1. Nb2Co7 (space group C2/m): DFT (PBEsol) (remark: doubtful) magnetic moment 0.61 μB per atom
2. HfMn₂S₈Zr₂ (space group No. 12): HSE03 magnetic moment 0.77 μB per atom
3. CrIrTiZn (space group No. 216): optB88-vdW magnetic moment 0.73 μB per atom
4. CrF₆Hg (space group No. 148): AM05 magnetic moment 0.25 μB per atom